Computed values

DD-PBE0 on HSE06 geometries gives a Ti dopant on a Hf site in ferroelectric orthorhombic hafnium oxide (charge +2, spin 1, about C1 symmetry, nucleus: O with 1 Ti at 2.07 Å, 2 Hf at 2.14 to 2.31 Å and 1 O at 2.24 Å, 2.62 Å from the atom with the most spin) (remark: a lower, rearranged state exists; the electron may be partly the host's own) a Fermi contact hyperfine coupling a_iso of ¹⁷O of -31.1 MHz, an anisotropic part b of the ¹⁷O hyperfine interaction (A∥ = a_iso + 2b) of -38.1 MHz, a ¹⁷O quadrupolar coupling constant CQ of -6.65 MHz and a site spin magnetisation (Voronoi-cell integration) of 0.523 electrons.
HSE06 predicts that an Au dopant on an Al site in corundum (alumina) (charge +1, spin 1/2, about C1 symmetry, nucleus: O with 3 Al at 1.87 to 2.02 Å and 1 Au at 1.98 Å, 1.98 Å from the atom with the most spin) has a Fermi contact hyperfine coupling a_iso of ¹⁷O of -12.2 MHz, an anisotropic part b of the ¹⁷O hyperfine interaction (A∥ = a_iso + 2b) of -5.69 MHz, a ¹⁷O quadrupolar coupling constant CQ of -7.75 MHz, a nuclear quadrupole coupling asymmetry η of 0.41, a site spin magnetisation (Voronoi-cell integration) of 0.027 electrons and a s-orbital spin population in the atom's PAW sphere of 0.002 electrons.